First-principles data

Rb13Fe17O32 (space group C2, No. 5)
functional: r²SCAN+U
density: 4.06 g/cm³
energy above competing phases: 55 meV/atom

Sn2Sb2O5 (space group P2_1/c, No. 14)
functional: r²SCAN+rVV10
density: 6.79 g/cm³
energy above competing phases: 59 meV/atom
cohesive energy: 4.49 eV/atom

SrCoPd (space group P2_1/m, No. 11)
functional: r²SCAN
density: 6.49 g/cm³
energy above competing phases: 62 meV/atom
cohesive energy: 3.88 eV/atom
states at Fermi level: 0.49 per eV per atom

BiMnRhSe4 (space group Pnma, No. 62)
functional: r²SCAN+rVV10
density: 7.45 g/cm³
energy above competing phases: 16 meV/atom
cohesive energy: 3.83 eV/atom

Rh2Sb2Se5 (space group Cm, No. 8), NM calculation
functional: r²SCAN+rVV10
density: 6.41 g/cm³
cohesive energy: 3.67 eV/atom
states at Fermi level: 0.33 per eV per atom

MgNi2H3 (space group I4/mmm, No. 139)
functional: r²SCAN
density: 5.18 g/cm³
energy above competing phases: 11 meV/atom
cohesive energy: 3.19 eV/atom
states at Fermi level: 0.18 per eV per atom

CaScGaO4 (space group P2_12_12_1, No. 19), NM calculation
functional: r²SCAN+U
density: 4.51 g/cm³

ZnInGaS4 (space group P2_1/m, No. 11)
functional: r²SCAN+rVV10
density: 4.19 g/cm³
energy above competing phases: 9 meV/atom
cohesive energy: 3.67 eV/atom

Y2Cr2S5 (space group P2/c, No. 13)
functional: r²SCAN+rVV10
density: 4.13 g/cm³
energy above competing phases: 44 meV/atom
cohesive energy: 5.21 eV/atom
states at Fermi level: 0.21 per eV per atom

PdPt2Au (space group P2/m)
functional: r²SCAN
density: 18.36 g/cm³
energy above competing phases: 42 meV/atom
cohesive energy: 4.73 eV/atom
states at Fermi level: 1.19 per eV per atom

Cr2Ga3Si (space group P2, No. 3)
functional: r²SCAN
density: 6.06 g/cm³
energy above competing phases: 89 meV/atom
cohesive energy: 3.42 eV/atom
states at Fermi level: 0.21 per eV per atom

Au2InSn2Si3 (space group P3m1, No. 156)
functional: r²SCAN
density: 7.11 g/cm³
energy above competing phases: 199 meV/atom
cohesive energy: 3.63 eV/atom
states at Fermi level: 0.21 per eV per atom